Computed values

(2×1)-O phase on Mo(110), with half a monolayer of O in threefold hollow sites, one impact of a neutral 50 eV Ar atom, incident at 55° from the normal, on a line that passes 1.28 Å from O 1.1 Å above the top and 1.56 Å from Mo at the top, slab at 0 K by r2SCAN+rVV10 on r2SCAN geometries (remark: not checked against measurements; one trajectory, not a mean) -> post-impact energy of the relaxed slab and all species leaving it, kinetic energy excluded, with respect to the original slab and the isolated projectile 2.35 eV
bromine-terminated silicon (100) in the 2×1 reconstruction (one Br at each end of every dimer), one impact of a neutral 25 eV Cl atom, incident along the surface normal, aim point 0.1 Å from the topmost Si, trajectory 0.77 Å from Br (2.1 Å above the top) and 0.10 Å from a top Si, T = 0 K by RPBE on r2SCAN geometries (remark: not checked against measurements; one trajectory, not a mean) -> post-impact energy of the relaxed slab and all species leaving it, kinetic energy excluded, with respect to the original slab and the isolated projectile 3.85 eV
fluorinated m-HfO2(-111) slab with F coverage of 18.3 nm⁻², one impact of a neutral 25 eV He atom, incident along the surface normal, on a trajectory passing 1.14 Å from the F atom 1.0 Å above the top and 1.30 Å from the Hf atom 0.5 Å below the top, substrate at 0 K by PBEsol on r2SCAN geometries (remark: not checked against measurements; the slab is thin for this impact; one trajectory, not a mean) -> lasting energy change of the relaxed slab holding the He and whatever left it, at rest, relative to the untouched slab and the free projectile 1.71 eV
uncovered MgO(100) substrate, one impact of a neutral 50 eV Ar atom, incident along the normal, aimed at a point 0.1 Å from the middle of the widest gap between the top atoms, on a line that passes 1.40 Å from O at the top and 1.45 Å from Mg at the top, slab at 0 K by r2SCAN+rVV10 on r2SCAN geometries (remark: not checked against measurements; one trajectory, not a mean) -> lasting energy change of the relaxed slab holding the Ar and whatever left it, at rest, relative to the untouched slab and the free projectile 7.35 eV
uncovered TiN(100) substrate, one impact of a neutral 5 eV O atom, at normal incidence, lateral offsets 1.08 Å from N at the top and 1.12 Å from Ti 0.2 Å down from the top, surface at 0 K by PBEsol on r2SCAN geometries (remark: not checked against measurements; one trajectory, not a mean) -> lasting energy change of the relaxed slab holding the O and whatever left it, at rest, relative to the untouched slab and the free projectile -6.10 eV
bare a-Al2O3, one impact of a neutral 25 eV Ar atom, incident along the normal, aimed at a point 0.1 Å from the middle of the widest gap between the top atoms, trajectory axis 0.60 Å from O sitting 1.6 Å below the top and 1.78 Å from Al sitting 1.7 Å below the top, slab temperature 0 K by r2SCAN+rVV10 on r2SCAN geometries (remark: not checked against measurements; one trajectory, not a mean; a learned potential made the glass; too near zero to tell its sign) -> post-impact energy of the relaxed slab and all species leaving it, kinetic energy excluded, with respect to the original slab and the isolated projectile 0.29 eV